First-principles data

Q: What does DFT-r2SCAN give for Ta2Cr3B4 [P21/c]?
A: The average partial charge on tantalum by Bader partitioning is 1.37 e, the average partial charge on chromium by Bader partitioning is 0.72 e and the average partial charge on boron by Bader partitioning is -1.22 e.

Task: estimate the r²SCAN+rVV10 result for PbIn2Br8 [C2/c].
Answer: average partial charge on lead by Bader partitioning 1.22 e, average partial charge on indium by Bader partitioning 1.46 e and average partial charge on bromine by Bader partitioning -0.52 e

Q: What does r²SCAN+rVV10 give for monoclinic IBrCl₅ [C2]?
A: The average partial charge on iodine by Bader partitioning is 1.49 e, the average partial charge on bromine by Bader partitioning is 0.19 e and the average partial charge on chlorine by Bader partitioning is -0.34 e.

Q: What does DFT-r2SCAN give for orthorhombic Hf₃Pd₄Zn₄ [Immm]?
A: The average partial charge on hafnium by Bader partitioning is 1.44 e, the average partial charge on palladium by Bader partitioning is -1.05 e and the average partial charge on zinc by Bader partitioning is -0.03 e.

Q: What does r²SCAN+rVV10 give for monoclinic Tl₄ThTe₄ [C2/m]?
A: The average partial charge on thallium by Bader partitioning is 0.41 e, the average partial charge on thorium by Bader partitioning is 2.03 e and the average partial charge on tellurium by Bader partitioning is -0.92 e.

Task: estimate the DFT-r2SCAN result for monoclinic Co₇Sn₈ [P2/m].
Answer: average partial charge on cobalt by Bader partitioning -0.28 e and average partial charge on tin by Bader partitioning 0.25 e

Task: estimate the DFT-r2SCAN result for Y6Ir2Ge [Immm].
Answer: average partial charge on yttrium by Bader partitioning 1.23 e, average partial charge on iridium by Bader partitioning -2.58 e and average partial charge on germanium by Bader partitioning -2.22 e

Q: What does r²SCAN+rVV10 give for orthorhombic C₂H₈CdCl₂N₄S₂ [Pmn2₁]?
A: The average partial charge on cadmium by Bader partitioning is 1.05 e, the average partial charge on carbon by Bader partitioning is 1.06 e, the average partial charge on nitrogen by Bader partitioning is -1.30 e, the average partial charge on hydrogen by Bader partitioning is 0.47 e, the average partial charge on sulfur by Bader partitioning is -0.16 e and the average partial charge on chlorine by Bader partitioning is -0.71 e.